Calculated properties

Al3SiCP2N (space group P1); r²SCAN+D3(BJ) (remark: doubtful: it includes the strain energy of another functional's geometry); energy measured from that of the Pm ordering with an unlike-pair fraction of 62% 126.6 meV/atom
Cd2HgZnS4 (space group Pm), ordering with Pm symmetry, 46% of pairs unlike; DFT (PBEsol); energy measured from that of the Pm ordering with an unlike-pair fraction of 62% -1.194 meV/atom